Q: What does r2SCAN give for a Ga atom (with a share of the trapped electrons; neighbours O at 1.90, 1.92 and 1.96 Å; nearest metal In at 2.70 Å; 2.69 Å from the defect) at interstitial H (charge -1; as a hydroxyl; nearest metals Zn at 2.4 Å, Zn at 2.4 Å, Ga at 2.7 Å, In at 3.0 Å and Zn at 3.4 Å) in low-density amorphous structure of InGaZnO₄ at 5.24 grams per cubic centimetre (remark: a learned potential made the glass; metals trap two of the electrons, and in HSE06 such forms are almost never as stable as charge +1; includes a lasting rearrangement of the glass)?
A: The increase in s-electron count within the atomic sphere relative to the same atom without the defect is 0.06.